First-principles data

crystal; symmetry; case; method; remark; result
bare Ir(111); -; "surface Ir atom (bonded to 9 Ir, and to C of the adsorbate; 0.3 Å above the adsorbate-free surface's top heavy atom; one of 2 alike) beside reacted Mo(CO)6 (split into C4MoO4 (on Ir) and 2 × CO (on Ir)), coverage 0.98 per nm²"; RPBE ΔSCF on r2SCAN+rVV10 geometries; "its lab check passed, but had no case like this; other products may be lower"; "core-level Ir 4f7/2 binding energy (from the Fermi level, calibrated to one measured line) 60.99 eV; core-level Ir 4f7/2 binding-energy shift (relative to the substrate's own line) 0.18 eV"
gaseous CoF(NH2); -; name: amidofluorocobalt; ωB97M-V without VV10//ωB97X-D3(BJ); -; dipole moment 3.00 D
OH adsorbed on O-precovered Mo(110) with 6.2 O atoms per nm²; -; cell cross-section 1.12 nm^2; optB88-vdW//rev-vdW-DF2; the same calculation in rev-vdW-DF2 missed its lab check on clean surfaces; "formation energy (against H2O(g) and H2(g)) -1.34 eV; change in adsorption energy from the clean surface (positive if weaker) 0.13 eV"
one Mg atom adsorbed on free-standing monolayer h-BN with a six-atom (one-ring) hole whose 6 rim atoms are each capped by one H; -; -; r2SCAN+rVV10; this method missed its lab check; "binding energy (at its deepest site, against the free atom, positive if bound) 0.16 eV; energy relative to the free atom (at the transition state for passing through) 1.74 eV; energy relative to bulk Mg (at its deepest site) 1.65 eV; energy relative to bulk Mg (at the transition state for passing through) 3.55 eV; energy relative to an adatom on the pristine sheet (at its deepest site) -0.02 eV; energy relative to an adatom on the pristine sheet (at the transition state for passing through) 1.88 eV"
gaseous Zr(OMe)4(NH2Me); -; -; PBE0-D3(BJ); -; "dipole moment 2.03 D; HOMO energy -7.08 eV; theoretical HOMO-LUMO gap 6.74 eV; zero-point energy 608.7 kJ/mol; standard entropy at 298 K 626 J/(mol K); harmonic wavenumber of the strongest infrared band 1212 cm-1"
vacancy-compensated Nd-doped Pca2₁ HfO2, Nd on 6.25% of cation sites and vacancies on 1.56% of O sites; -; biaxially strained (-2%) (111) film, one Hf30Nd2O63 special quasi-random supercell, monodomain state, direction 1 the long axis and direction 3 the polar axis, with P measured from fluorite; r2SCAN; not checked against measurements; "piezoelectric constant e33 -1.33 C/m²; piezoelectric constant e31 -1.26 C/m²; piezoelectric constant e32 -1.47 C/m²; piezoelectric constant e15 -0.09 C/m²; piezoelectric constant e24 0.65 C/m²"
vacant O site near the boundary between non-crystalline HfO2 and non-crystalline InGa3Zn2O8; -; interface 2, depth 2.0 Å into a-HfO2, 3 hafnium neighbors; TASK; "one site in one model; one charge is only metastable; not converged with the cell's size; a charge may be bound only by the small cell; a lower structure may be missing; the same calculation in HSE06 missed its lab check"; transition level above valence band of amorphous InGa3Zn2O8 (+2/0) 3.45 eV
N on O's site in amorphous In-Ga-Zn oxide (In:Ga:Zn = 10:1:1); -; mean over sites; DD-PBE0; "a learned potential made the glass; not checked against measurements, and a related check on crystals missed; a single hole may be bound too weakly"; "transition level below conduction band (+1/0) 0.72 eV; transition level below conduction band (0/-1) 0.68 eV; transition level above valence band (+1/0) 2.03 eV; transition level above valence band (0/-1) 2.06 eV"
initially bare TiN(100) after substitution of 2.8 N/nm² by O; -; 0.71 nm^2 surface supercell; RPBE//r2SCAN+rVV10; -; "work function 2.44 eV; change in work function from the unmodified surface -0.19 eV"
bare Cu(111) surface; -; "reaction [C5H7O2]* + Zr(NMe2)4 → NMe2* + [C5H7O2]Zr(NMe2)3* (Zr(NMe2)4 = tetrakis(dimethylamido)zirconium) at a full inhibitor layer of acetylacetone (enol) (bound by Hacac → C5H7O2* + ½ H2; 2.7 per nm²), less one molecule per cell,, simulation cell cross-section 1.48 nm²"; optB88-vdW//r2SCAN+rVV10; "not checked against measurements; a product has no bond to the surface, and might desorb"; reaction energy (from the separated reactants to the adsorbed products) -2.17 eV
the reaction Ru(EtCp)2* → Ru(cyclo[C(CHCH3)CHCHCHCH])(EtCp)* + H* on Ru/Si-terminated CsCl-type RuSi(110); -; -; r2SCAN+rVV10//rev-vdW-DF2; the same calculation in rev-vdW-DF2 missed its lab check; "activation barrier from the adsorbed reactant 0.87 eV; energy of the transition state relative to the gas-phase reactant -0.20 eV"
bare TiN(100) versus amorphous SiO2 with 4.1 OH per nm²; -; "initial uptake of WF6 after the inhibitor (dimethylamino)trimethylsilane (100 Pa; a full layer wherever it stays), precursor at 10 Pa"; transition-state theory on r2SCAN+rVV10 (no better than guessing on published processes); "this method missed its lab check on sticking probabilities; first steps on ideal surfaces, not a film's selectivity; one patch of a glass that a learned potential made; the limits are for a further step that takes 1 s or no time; the slab has a lower form; this approach missed its lab check on selectivity"; "lower limit of log10 of the uptake rate on TiN(100) over that on SiO2 (250 °C) 9.7; upper limit of log10 of the uptake rate on TiN(100) over that on SiO2 (250 °C) 16.7"
bare zinc-blende ZnS(110); -; "surface Zn atom (bonded to 3 S; 0.5 Å below the surface's top heavy atom; one of 6 alike)"; PBEsol ΔSCF on r2SCAN+rVV10 geometries; its lab check passed, but had no case like this; core-level Zn 2p3/2 binding-energy shift (relative to the substrate's own line) 0.34 eV
an extra La atom in amorphous Al2O3; -; mean over cells' lowest sites; r2SCAN; "not checked against measurements; a learned potential made the glass; charge or spin leaves the guest in some cells; a charge between them is left out, as it didn't stay on the guest"; transition level above valence band (+3/+1) 3.15 eV
bond-breaking attack by aqueous H2O2, whose O–O bond stays intact, on the Hf–O bond of the Hf-silicate model cluster HfF3–OSi(OH)3; -; 3 extra explicit H2O, [etchant] = 1 M, incoming ligand coordinates to the metal first; PBE0-D3(BJ)/SMD//B3LYP-D4; "this method missed its lab check; includes the metal's uptake of water; the metal may hold too few waters; forms with a further bridge, which can be much lower, were left out"; "Gibbs energy of the reactant complex relative to the separated reactants (25 °C) -68.8 kJ/mol; Gibbs energy of the first transition state relative to the separated reactants (Hf-O forms, 25 °C) -36.1 kJ/mol; Gibbs energy of the first intermediate relative to the separated reactants (with the bond whole and a new group other than water on the metal, 25 °C) -58.5 kJ/mol; Gibbs energy of the second transition state relative to the separated reactants (2 H transfers, 25 °C) -22.1 kJ/mol; Gibbs energy of the second intermediate relative to the separated reactants (with the bond whole and a new group other than water on the metal, 25 °C) -47.7 kJ/mol; Gibbs energy of the third transition state relative to the separated reactants (Hf-O breaks, 25 °C) -10.8 kJ/mol"
alpha-Al2O3; R-3c; (C_Al + V_Al) complex, charge +2, spin 2, about C1 symmetry, nucleus: Al with 6 O at 1.82 to 2.05 Å, 1.89 Å from the atom with the most spin; PBEsol on HSE06 geometries; "the ground state is unsure; the isotropic part lacks core polarization"; "isotropic ²⁷Al hyperfine coupling a -5.39 MHz; axial ²⁷Al hyperfine coupling b (A∥ = a + 2b) 0.19 MHz"
pristine W(110); -; "C atom (in C4H10Ga; bonded to 2 H, C and Ga, and to W of the surface) of reacted GaEt3 (split into C4H10Ga (on W) and C2H5 (on W)), θ = 0.88 nm⁻²"; RPBE ΔSCF on r2SCAN+rVV10 geometries; "not checked against measurements; other products may be lower"; core-level C 1s binding-energy shift (relative to C bonded to 2 H, C and Ga in gaseous GaEt3, after adding the adsorbate-free surface's work function) -1.08 eV
organosilicate glass (SiCOH) with one methyl group to three Si (modelled as Si30C10O55H30); -; reaction Si-O + H2O → Si-OH + H-O of one molecule with one Si-O bond, at one 1.64 Å bond picked for a low transition state, with the attacked Si bonded to 3 O and 1 C, and the leaving O to 2 Si at an angle of 124° to the bond; PBE0-D3(BJ) on r2SCAN+rVV10 geometries; "barely checked against measurements; the glass is a bond-switching model; probably about 0.2 eV too low, to judge by coupled cluster on molecules"; "transition-state energy (relative to the free gas and the empty glass) 0.66 eV; activation barrier (from the molecule's lowest state beside the bond) 1.13 eV"
intermediate in the aqueous oxidation of the Si-Si bond of Si(SiH3)3-SiH3 (a cluster model of silicon) by H2O2; -; "3 further explicit waters, etchant at 1 mol/L, multistep oxidation; at this point: with the bond whole"; B3LYP-D4/C-PCM; -; Si-Si distance (bond to the leaving group) 2.353 Å
amorphous phase of In-Ga-Zn-O with 3:1:1 cation stoichiometry; -; O atom (neighbours In at 2.11 Å (which has 6 O), In at 2.13 Å (6 O), In at 2.19 Å (6 O), In at 2.37 Å (6 O)), defect-free, melt-quenched sample 3, broadened by 1 eV, energy scale aligned to the experimental peak of ZnO; r2SCAN with half a core hole; "such values missed their lab check; a learned potential made the glass"; "onset of the O K-edge absorption (where the cross-section reaches 0.25 Mb) 531.42 eV; centroid of the O K-edge absorption (over 528 to 548 eV) 538.58 eV; peak energy of the O K-edge absorption (1st of 4 peaks) 533.5 eV; peak energy of the O K-edge absorption (2nd of 4 peaks) 537.4 eV; peak energy of the O K-edge absorption (3rd of 4 peaks) 541.1 eV; peak energy of the O K-edge absorption (4th of 4 peaks) 545.6 eV"
Ga2O3 in the amorphous phase; -; "Ga atom (bonded to 5 O; to 6 O without the defect; 2.90 Å from the defect) at interstitial H (charge -1; as a hydroxyl; nearest metals Ga at 2.6 Å, Ga at 2.6 Å, Ga at 2.8 Å, Ga at 2.8 Å and Ga at 2.9 Å)"; HSE06 on r2SCAN geometries; "such values missed their lab check; a learned potential made the glass; metals trap two of the electrons, and in HSE06 such forms are almost never as stable as charge +1"; quadrupole coupling C_Q of ⁷¹Ga -26.9 MHz
the aqueous cleavage of the Si-O bond of Si(OSiH3)3-OSiH3 (a cluster model of SiO2) by acid hydrolysis with H3O⁺; -; 3 further explicit waters, etchant at 1 mol/L, associative path; ωB97M-V/C-PCM//B3LYP-D4; "this method missed its lab check; the vibrations don't confirm a saddle; probably too high, as the hydronium must stay beside the bond"; "Gibbs energy barrier at 25 °C (largest rise from the reactants or any minimum reached first) 109.3 kJ/mol; log10 of the Eyring rate per bond in s⁻¹ (25 °C, 1 mol/L of etchant) -6.4"
octafluorocyclobutane adsorbed on bare Si(100), with buckled dimers (p(2×2)); -; coverage 0.85 per nm², reacted: split into C4F6 (unbound) and 2 × F (on Si), 2 C-F bonds opened; rev-vdW-DF2//r2SCAN+rVV10; "the same calculation in r2SCAN+rVV10 missed its lab check; other products may be lower"; reactive adsorption energy from the gas (negative if exothermic) -4.16 eV
(101) face of alpha-cristobalite SiO2 carrying 4.9 hydroxyls per square nanometre as single silanols; -; "C atom (in a molecule with no bond to the surface; bonded to 3 H and C; one of 2 alike) of intact adsorbed acetone, θ = 0.61 nm⁻²"; r2SCAN ΔSCF on r2SCAN+rVV10 geometries; not checked against measurements; "core-level C 1s binding-energy shift (relative to C bonded to 3 H and C in gaseous acetone) 0.05 eV; initial-state part of the C 1s shift (relative to C bonded to 3 H and C in gaseous acetone) 0.78 eV; final-state (screening) part of the C 1s shift (relative to C bonded to 3 H and C in gaseous acetone) -0.73 eV"
solution-phase equilibrium C2H6O7P2²⁻ + [Ba(H2O)9]²⁺ ⇌ [Ba(C2H6O7P2)(H2O)6]⁰ + 3 H2O (solvent: water); -; ligand, in any protonation state: 1-hydroxyethane-1,1-diphosphonate; ωB97M-V/C-PCM//B3LYP-D4 with no outer waters; the same calculation in ωB97M-V/SMD missed its lab check; log10 of the binding constant at 25 °C 13.6
bare (110) face of NiAl; -; O atom (bonded to H and C, and to Al of the surface) of intact adsorbed CF3COOH, θ = 1.08 nm⁻²; PBEsol ΔSCF on r2SCAN+rVV10 geometries; its lab check passed, but had no case like this; core-level O 1s binding energy (from the Fermi level, calibrated to one measured line) 533.00 eV
amorphous In-Ga-Zn oxide (In:Ga:Zn = 2:1:1); -; "O atom (neighbours In at 2.08 Å (which has 5 O), In at 2.13 Å (6 O), In at 2.16 Å (5 O); 2.86 Å from the defect) at an O vacancy (charge 0; the missing O was bonded to 2 In and 2 Zn; nearest metals Zn at 1.6 Å, Zn at 1.9 Å, In at 2.1 Å, In at 2.5 Å and Ga at 3.4 Å), 1 eV broadening, energy scale calibrated to ZnO's measured peak"; LAK with a full core hole on r2SCAN geometries; "such values missed their lab check; a learned potential made the glass"; "onset of the O K-edge absorption (where the cross-section reaches 0.25 Mb) 531.14 eV; centroid of the O K-edge absorption (over 528 to 548 eV) 538.40 eV; peak energy of the O K-edge absorption (1st of 3 peaks) 533.2 eV; peak energy of the O K-edge absorption (2nd of 3 peaks) 536.3 eV; peak energy of the O K-edge absorption (3rd of 3 peaks) 540.3 eV"
amorphous InGaZnO4 generated with a cooling rate of 3 K/ps; -; Zn atom (bonded to 4 O at 2.00 to 2.06 Å), no defects, quench #4; r2SCAN; "such values missed their lab check; a learned potential made the glass"; "quadrupole coupling C_Q of ⁶⁷Zn 9.4 MHz; field-gradient asymmetry η 0.55"
one Co atom adsorbed on 4% biaxially tensile-strained free-standing pristine monolayer 1H-WSe2; -; adatom binding site, substrate supercell of 81 atoms; HSE06+rVV10 on r2SCAN+rVV10 geometries; -; "highest filled level relative to the vacuum (on the atom's side) -4.26 eV; lowest empty level relative to the vacuum (on the atom's side) -3.98 eV"
mercury–thallium neutral-atom pair in isolation; -; pair energy minus the sum of the isolated-atom energies, lowest state found; scalar-relativistic LDA; not checked against measurements; "interaction energy (1 Å apart) 402.8 eV; interaction energy (1.1 Å apart) 259.5 eV"
lone Bi atom on otherwise adsorbate-free θ-TaN(0001) with Ta as the outermost layer; -; not reacted with the substrate; r2SCAN+rVV10; "this method missed its lab check; the program warned about an electronic state; the slab's magnetism may be an artefact"; binding energy against the free atom (positive if bound) 4.68 eV
extra molybdenum atom in CH2-bridged organosilicate glass (SiCOH) with a CH2 bridge fraction of 0.25; -; energetically preferred site of each cell, arithmetic mean over cells; HSE06 on r2SCAN geometries; "not checked against measurements; the glass is a bond-switching model"; "transition level above valence band (+2/+1) 1.90 eV; transition level above valence band (+1/0) 3.46 eV"